{"formula": "SrS4", "sg": "P2/m, monoclinic", "xc": "TM", "formation energy [eV/atom]": -0.80}
{"formula": "Cu3Au-type MnNi3", "xc": "revTPSS", "formation energy [eV/atom]": -0.13}